VNbTa2N4 [Pmm2], neutral niobium vacancy, 32 atoms per supercell, pure elements as reference
functional: PET-OMat-S (machine-learned potential)
formation energy: 2.98 eV

In2S5 [C2/m]
functional: PET-MAD-S 1.6+D3(BJ) (machine-learned potential)
volume: 23.4 Å³ per atom

CrW3V4 [P4/mmm]
functional: SevenNet-l3i5 (machine-learned potential)
elastic constant C44: 41.36 GPa
Poisson's ratio (Hill average): 0.412
longitudinal speed of sound in a polycrystal: 5.150 km/s
transverse speed of sound in a polycrystal: 1.988 km/s
elastic Debye temperature: 278.1 K

Ga9ScY2 [P4/mmm]
functional: HISS
density of states within about 0.4 eV of the Fermi level: 0.309 states/eV per atom

Cu2PdSc4Mg [R-3m]
functional: PET-OMAD-S (machine-learned potential)
bulk modulus: 82 GPa

Nb2Cr3Si [P63/mmc], neutral Cr-on-Nb antisite, 36-atom cell, from the pure elements
functional: PET-OMat-S (machine-learned potential)
formation energy: 1.16 eV

Sn2GeSi [Ama2]
functional: hybrid DFT (HSE06)
density of states within about 0.2 eV of the Fermi level: 0.040 states/eV per atom

hcp Au [P63/mmc], (11-20) surface, 5.7 Å film
functional: EAM (force field)
surface energy: 1.46 J/m²
measured: Au (Fm-3m): mean surface energy = 1.39 J/m² (at the melting point)

silver gallium diselenide [P-4m2], neutral silver antisite on the selenium site, 32-site supercell
functional: DFT-PBEsol
remark: doubtful
net spin moment of the cell: 0.330 μB
largest spin moment on one atom: 0.030 μB

Mo2N3 [Cm], (010) facet, t_film = 8.5 Å
functional: optB88-vdW
work function: 4.51 eV

HfV2B6 [P-31m], Ga substituting for B, 1 in 18
functional: DFT (r2SCAN)
lattice constant a: 5.364 Å
lattice constant c: 3.239 Å
mean distance from the doped site to its 3 nearest neighbours: 1.972 Å
change in volume per atom: 4.774 %

CuPt3La4 [Pmm2], aluminum incorporated on the platinum sublattice (site 3 of 3), 1/12 substitution
functional: hybrid DFT (HSE06)
remark: doubtful: it includes the strain energy of another functional's geometry
substitution energy: 1.92 eV

Ag4Au5Pt [P4/mmm], (110) facet, t_film = 8.1 Å
functional: DFT (LDA)
remark: doubtful
density of states within about 0.2 eV of the Fermi level: 0.381 states/eV per atom

CuRbCs4Sb2 [R-3m]
functional: DFT (r2SCAN)
hole mass (harmonic mean over directions): 1.041 m_e

Ti3N [R-3c], (10-10) facet, t_film = 5.9 Å
functional: DFT (LDA)
density of states within about 0.2 eV of the Fermi level: 1.101 states/eV per atom

SnTaTi [I4/mmm]
functional: rVV10
formation energy: -0.13 eV per atom

NbTa11 [Cmmm]
functional: DFT (r2SCAN)
lattice constant a: 4.668 Å
lattice constant b: 14.01 Å
lattice constant c: 6.623 Å

Zn2SeTe [Pmm2], neutral Se vacancy (site 2 of 2), 24-atom cell, from the pure elements
functional: r2SCAN-L
formation energy: 3.47 eV

Cu7GaSi2 [I4/mmm], Pb substituting for Ga, 1 in 5
functional: vdW-DF2
remark: doubtful: it includes the strain energy of another functional's geometry
substitution energy: 0.75 eV

NbZrPb2O6 [R3m], copper incorporated on the lead sublattice (site 1 of 2), 1/8 substitution
functional: SevenNet-l3i5 (machine-learned potential)
substitution energy: 0.38 eV

Zr2Cu2Ga3 [P21/m], neutral Zr interstitial, 28-atom cell
functional: SOGGA
density of states within about 0.4 eV of the Fermi level: 0.415 states/eV per atom

Ni5Mn [Cmmm]
functional: HSEsol
density of states within about 0.2 eV of the Fermi level: 0.289 states/eV per atom
spin polarisation near the Fermi level: -17.60 %
largest spin moment on one atom: 3.823 μB

Cu4Pt3 [R3], neutral interstitial boron atom, platinum-rich, 28 atoms/cell
functional: MACE-MPA-0 (machine-learned potential)
formation energy: 0.28 eV

ZnAuNb4C2 [P-6m2]
functional: DFT (r2SCAN)
lattice constant a: 3.151 Å
lattice constant c: 13.72 Å